HSE06 on r²SCAN+rVV10 geometries gives polar o-ZrO2 with 6.25% of the cations replaced by Ce ((111) film at +3% biaxial strain, one quasi-random Zr30Ce2O64 cell, uniform polarization reversal through the tetragonal structure) (remark: not checked against measurements; probably an upper bound; the tetragonal structure is distorted) a switching barrier of 4.6 meV per formula unit.

r²SCAN gives wurtzite Ga0.75Sc0.25N with 16.7% Y on the cation sublattice (stress-free, one quasi-random Ga28Sc12Y8N48 cell, lowest unconstrained path found for polarization reversal in 48 formula units) (remark: not checked against measurements) a switching barrier of 58.0 meV per formula unit.

LDA gives wurtzite ZnO with Sr on 33.3% of the cation sites (stress-free, one quasi-random Zn32Sr16O48 cell, uniform polarization reversal through the layered hexagonal structure) (remark: not checked against measurements) a switching barrier of 124.8 meV per formula unit, an energy of the reversed state relative to the start, with the dopants left in place of -6.0 meV per formula unit and a spontaneous polarization (half the charge switched along c) of 70.2 μC/cm².

r²SCAN predicts that polar orthorhombic (Pca21) HfO2 with Al on 3.12% of the cation sites and Nb on 3.12% of the cation sites (stress-free, one quasi-random Hf30AlNbO64 cell, uniform polarization reversal through the tetragonal structure) (remark: not checked against measurements; the tetragonal structure is distorted) has a switching barrier of 59.6 meV per formula unit, an energy of the reversed state relative to the start, with the dopants left in place of -0.9 meV per formula unit and a spontaneous polarization (half the charge switched along c) of 49.6 μC/cm².

r²SCAN+rVV10 predicts that polar o-HfO2 with 6.25% of the cations replaced by Ti ((111) film at +2% biaxial strain, one quasi-random Hf30Ti2O64 cell, uniform polarization reversal through the tetragonal structure) (remark: not checked against measurements; the tetragonal structure is distorted) has a switching barrier of 64.2 meV per formula unit, an energy of the reversed state relative to the start, with the dopants left in place of 6.4 meV per formula unit, a spontaneous polarization (half the charge switched along c) of 47.0 μC/cm² and a spontaneous polarization (normal to the film) of 26.8 μC/cm².

r²SCAN predicts that wurtzite AlN co-doped with Zn (16.7% of cation sites) and Si (16.7% of cation sites) (stress-free, one quasi-random Al32Zn8Si8N48 cell, lowest unconstrained path found for polarization reversal in 48 formula units) (remark: not checked against measurements) has a switching barrier of 89.5 meV per formula unit.

LDA gives wurtzite GaN with 16.7% Lu on the cation sublattice ((0001) film at -1% biaxial strain, one quasi-random Ga40Lu8N48 cell, uniform polarization reversal through the layered hexagonal structure) (remark: not checked against measurements) a switching barrier of 507.0 meV per formula unit, an energy of the reversed state relative to the start, with the dopants left in place of 1.9 meV per formula unit and a spontaneous polarization (half the charge switched along c) of 130.3 μC/cm².

HSE06 on r²SCAN+rVV10 geometries predicts that Gd,Sc-codoped polar orthorhombic (Pca2_1) ZrO2 with Gd on 3.12% and Sc on 3.12% of the cation sites and compensating vacancies on 1.56% of the O sites (stress-free, one quasi-random Zr30GdScO63 cell, lowest unconstrained path found for polarization reversal in 32 formula units) (remark: not checked against measurements) has a switching barrier of 27.9 meV per formula unit.

r²SCAN predicts that Gd,Sc-codoped polar orthorhombic (Pca2_1) HfO2 with Gd on 3.12% and Sc on 3.12% of the cation sites and compensating vacancies on 1.56% of the O sites (stress-free, one quasi-random Hf30GdScO63 cell, uniform polarization reversal with the polar and spacer layers swapping roles) (remark: not checked against measurements; another path to the same state is lower) has a switching barrier of 72.3 meV per formula unit.

HSE06 on r²SCAN+rVV10 geometries gives polar o-Hf0.5Zr0.5O2 with 6.25% of the cations replaced by Ge ((111) film at +1% biaxial strain, one quasi-random Hf15Zr15Ge2O64 cell, uniform polarization reversal through the tetragonal structure) (remark: not checked against measurements; the tetragonal structure is distorted) a switching barrier of 28.0 meV per formula unit.

GGA-PBEsol gives Lu,Nb-codoped polar orthorhombic ZrO2 (Pca2₁) with 3.12% Lu and 3.12% Nb on the cation sites (stress-free, one quasi-random Zr30LuNbO64 cell, uniform polarization reversal with the polar and spacer layers swapping roles) (remark: not checked against measurements; another path to the same state is lower) a switching barrier of 102.5 meV per formula unit.

r²SCAN+rVV10 predicts that polar o-HfO2 with 6.25% of the cations replaced by Si ((111) film at +2% biaxial strain, one quasi-random Hf30Si2O64 cell, uniform polarization reversal through the tetragonal structure) (remark: not checked against measurements; the polar phase is strongly distorted; the path passes a structure below both polar states; the tetragonal structure is distorted) has a switching barrier of 8.8 meV per formula unit.

HSE06 on r²SCAN+rVV10 geometries gives polar o-Hf0.5Zr0.5O2 with 3.12% of the cations replaced by Ge (stress-free, one quasi-random Zr16Hf15GeO64 cell, lowest unconstrained path found for polarization reversal in 32 formula units) (remark: not checked against measurements) a switching barrier of 29.3 meV per formula unit.

LDA predicts that Y,Nb-codoped polar orthorhombic Hf0.5Zr0.5O2 (Pca2₁) with 12.5% Y and 12.5% Nb on the cation sites (stress-free, one quasi-random Hf12Zr12Y4Nb4O64 cell, uniform polarization reversal with oxygen crossing the cation planes, through Pbcm) (remark: not checked against measurements) has a switching barrier of 129.0 meV per formula unit, an energy of the reversed state relative to the start, with the dopants left in place of 0.4 meV per formula unit and a spontaneous polarization (half the charge switched along c) of 66.3 μC/cm².

GGA-PBEsol gives wurtzite GaN co-doped with Sr (8.33% of cation sites) and Sn (8.33% of cation sites) (stress-free, one quasi-random Ga40Sr4Sn4N48 cell, lowest unconstrained path found for polarization reversal in 48 formula units) (remark: not checked against measurements) a switching barrier of 87.2 meV per formula unit.

HSE06 on r²SCAN+rVV10 geometries predicts that wurtzite Ga0.75Sc0.25N with B on 16.7% of the cation sites (stress-free, one quasi-random Ga28Sc12B8N48 cell, lowest unconstrained path found for polarization reversal in 48 formula units) (remark: not checked against measurements) has a switching barrier of 27.9 meV per formula unit.